Simulation summary

warwickite-type MgInO4B; hybrid DFT (HSE06); theoretical band gap: 4.50 eV